First-principles data

InGaZnO4 in the amorphous state, Ga atom (bonded to 4 O; 3.92 Å from the defect) at interstitial H (charge -1; as a hydroxyl; nearest metals Zn at 2.3 Å, Ga at 2.5 Å, Zn at 2.8 Å, Ga at 2.9 Å and Ga at 3.2 Å); HSE06 on r2SCAN geometries (remark: such values missed their lab check; a learned potential made the glass; it may ionize in a larger cell; metals trap two of the electrons, and in HSE06 such forms are almost never as stable as charge +1; includes a lasting rearrangement of the glass); C_Q (e²qQ/h) of ⁷¹Ga: 20.9 MHz